DFT results

## 4H-SiC [P63mc], arsenic–magnesium defect pair (As_Si–Mg_Si), 4H polytype, charge +1, spin 1, on the hexagonal site of Si and the quasi-cubic site of Si, about Cs symmetry, nucleus: C with 4 Si at 1.88 to 1.89 Å, 2.88 Å from the atom with the most spin, mean of 2 alike
r2SCAN on HSE06 geometries results
remark: in a test radical the isotropic part was over 25% off the all-electron value
isotropic ¹³C hyperfine coupling a: 8.83 MHz
axial ¹³C hyperfine coupling b (A∥ = a + 2b): 3.47 MHz

## C [Fd-3m], magnesium–vacancy pair (Mg_C–V_C), charge +1, spin 3/2, about C2h symmetry, nucleus: C with 4 C at 1.53 to 1.56 Å, 4.46 Å from the atom with the most spin, mean of 4 alike
DD-PBE0 on HSE06 geometries results
remark: a state with opposed spins is lower; the ground state is unsure
isotropic ¹³C hyperfine coupling a: 4.89 MHz
axial ¹³C hyperfine coupling b (A∥ = a + 2b): 0.81 MHz
net spin on the atom (in its Voronoi cell): 0.018 electrons